First-principles data

Sn(iPr)(NMe2)3 adsorbed on α-cristobalite SiO2(101) with 4.9 single silanols per nm², intact molecule, surface coverage 0.61 nm^-2 | rev-vdW-DF2//r2SCAN+rVV10 (remark: the same calculation in r2SCAN+rVV10 missed its lab check; at best metastable, as a reacted form is lower in r2SCAN+rVV10) | adsorption energy (negative if bound): -1.05 eV
amorphous form of InGaZnO4, Zn atom (bonded to 4 O and 1 H; to 5 O without the defect; 1.83 Å from the defect) at an O vacancy holding two H (charge +2; as one H on metal and a hydroxyl; the missing O was bonded to 1 In, 1 Ga and 1 Zn; nearest metals Zn at 1.9 Å, Ga at 2.0 Å, In at 2.5 Å, Ga at 2.7 Å and Ga at 3.1 Å) | LAK on r2SCAN geometries (remark: such values missed their lab check; a learned potential made the glass) | C_Q(⁶⁷Zn): -22.3 MHz